1. InS (Pnnm, no. 58), Mg substituting for In (Mg_In): the study of a defect (r2SCAN, against HSE06's band edges, with one trapped carrier's self-interaction removed) defect formation energy (DFE) with EF at the center of the band gap, under defect-favoring growth conditions 1.40 eV
2. Ag2HgSiTeS3 (Cm, no. 8), Co at an interstitial site (Co_i): the study of a defect (r2SCAN+rVV10, against HSE06's band edges) defect formation energy (DFE) with EF at the center of the band gap, under defect-favoring growth conditions 1.64 eV, interstitial formation energy at mid-gap (elemental reference) 1.03 eV
3. B (Pnnm), V on B's site: the study of a defect (r2SCAN, against HSE06's band edges) defect formation energy (DFE) with EF at the center of the band gap, under defect-favoring growth conditions 3.85 eV
4. alumotantite (AlTaO4), F substituting for O (F_O): the study of a defect (r2SCAN, against HSE06's band edges, with one trapped carrier's self-interaction removed) defect formation energy (DFE) with EF at the center of the band gap, under defect-favoring growth conditions -0.81 eV, ΔHf of the defect at EF = E_VBM + Eg/2 on its energetically preferred site, in its most favorable growth limit -1.02 eV
5. Gd2S3-type Y2O3 (Pnma, no. 62), Sr substituting for Y (Sr_Y): the study of a defect (r2SCAN, against HSE06's band edges) defect formation energy (DFE) with EF at the center of the band gap, under defect-favoring growth conditions 0.57 eV
6. Mg3CdSe4 (P-43m, no. 215), Li substituting for Cd (Li_Cd): the study of a defect (r2SCAN+rVV10, against HSE06's band edges, with one trapped carrier's self-interaction removed) defect formation energy (DFE) with EF at the center of the band gap, under defect-favoring growth conditions 0.40 eV
7. In2Si2O7 (C2/m), interstitial Na: the study of a defect (r2SCAN, against HSE06's band edges, with one trapped carrier's self-interaction removed) defect formation energy (DFE) with EF at the center of the band gap, under defect-favoring growth conditions 0.55 eV, interstitial formation energy at mid-gap (elemental reference) -1.31 eV
8. GeS2 (I-42d, no. 122), Ne at an interstitial site (Ne_i): the study of a defect (r2SCAN, against HSE06's band edges) defect formation energy (DFE) with EF at the center of the band gap, under defect-favoring growth conditions 1.04 eV, interstitial formation energy at mid-gap (elemental reference) 1.04 eV
9. Si19Te8 (R3c, no. 161), N substituting for Si (N_Si): the study of a defect (r2SCAN, against HSE06's band edges) defect formation energy (DFE) with EF at the center of the band gap, under defect-favoring growth conditions 3.23 eV
10. M'-YTaO4 (P2/c, no. 13), Ce substituting for Ta (Ce_Ta): the study of a defect (r2SCAN, against HSE06's band edges) defect formation energy (DFE) with EF at the center of the band gap, under defect-favoring growth conditions 0.58 eV
11. CuZn2GaTe4 (I-42m), Sn on Te's site: the study of a defect (r2SCAN, against HSE06's band edges) defect formation energy (DFE) with EF at the center of the band gap, under defect-favoring growth conditions 1.81 eV
12. fergusonite LuNbO4 (C2/c), interstitial Na: the study of a defect (r2SCAN, against HSE06's band edges) defect formation energy (DFE) with EF at the center of the band gap, under defect-favoring growth conditions 1.20 eV, interstitial formation energy at mid-gap (elemental reference) 0.29 eV
13. Ag2GeSeS2 (Cmc21, no. 36), Nb substituting for Ag (Nb_Ag): the study of a defect (r2SCAN, against HSE06's band edges) defect formation energy (DFE) with EF at the center of the band gap, under defect-favoring growth conditions 2.66 eV
14. 1T-TiS2, Al at an interstitial site (Al_i): the study of a defect (r2SCAN+rVV10, against HSE06's band edges) defect formation energy (DFE) with EF at the center of the band gap, under defect-favoring growth conditions -0.33 eV, interstitial formation energy at mid-gap (elemental reference) -2.40 eV
15. LuTaO4 (P2/c, no. 13), native Ta interstitial (Ta_i): the study of a defect (r2SCAN, against HSE06's band edges) defect formation energy (DFE) with EF at the center of the band gap, under defect-favoring growth conditions 1.57 eV, interstitial formation energy at mid-gap (elemental reference) 1.57 eV
16. GeSe2 (Fdd2, no. 43), Sc substituting for Ge (Sc_Ge): the study of a defect (r2SCAN+rVV10, against HSE06's band edges, with one trapped carrier's self-interaction removed) defect formation energy (DFE) with EF at the center of the band gap, under defect-favoring growth conditions 1.01 eV